Computed values

## gaseous AuF3, name: gold trifluoride
ωB97X-D3(BJ) results
Hirshfeld charge on the Au atom: 0.82 e
least positive Hirshfeld charge on one F atom: -0.31 e
most positive Hirshfeld charge on one F atom: -0.20 e

## gaseous AuCl3⁺, doublet, rearranged, cation of: gold trichloride
ωB97X-D3(BJ) results
Hirshfeld charge on the Au atom: 0.43 e
least positive Hirshfeld charge on one Cl atom: 0.16 e
most positive Hirshfeld charge on one Cl atom: 0.21 e
Hirshfeld spin population on the Au atom: 0.24
lowest Hirshfeld spin population on one Cl atom: 0.00
highest Hirshfeld spin population on one Cl atom: 0.74

## gaseous AuMe(NH3), name: ammine(methyl)gold
ωB97X-D3(BJ) results
Hirshfeld charge on the Au atom: 0.05 e
Hirshfeld charge on the methyl ligand: -0.27 e
Hirshfeld charge on the ammine ligand: 0.23 e

## gaseous AuMe(C2H4), name: (ethylene)(methyl)gold
ωB97X-D3(BJ) results
Hirshfeld charge on the Au atom: 0.23 e
Hirshfeld charge on the methyl ligand: -0.27 e
Hirshfeld charge on the ethylene ligand: 0.03 e

## gaseous AuS⁺, triplet, cation of: gold monosulfide
ωB97X-D3(BJ) results
Hirshfeld charge on the Au atom: 0.61 e
Hirshfeld charge on the S atom: 0.39 e
Hirshfeld spin population on the Au atom: 0.25
Hirshfeld spin population on the S atom: 1.75

## gaseous AuMe(CNMe), name: methyl(methyl isocyanide)gold
ωB97X-D3(BJ) results
Hirshfeld charge on the Au atom: 0.14 e
Hirshfeld charge on the methyl ligand: -0.30 e
Hirshfeld charge on the methyl isocyanide ligand: 0.15 e